DFT results

| Formula | Case | Functional | Remark | Effect of solute on work of separation, per solute atom, Rice-Wang (positive = cohesion-enhancing, negative = embrittling), without solute rearrangement to other surface sites [eV] | Change in work of separation per unit area (solute left in its as-cleaved position) [J/m²] | E_seg^FS (substitutional in bulk TiSi₂ → as-cleaved surface site, negative = bound) [eV] |
|---|---|---|---|---|---|---|
| Ti-site Al at the (113) twin boundary in the C54 phase of TiSi₂ | one solute atom per 0.72 nm², Miller indices for the setting with short a, intermediate b and long c | r2SCAN | not checked against measurements; the fracture surfaces are metastable | -0.63 | -0.14 | -2.02 |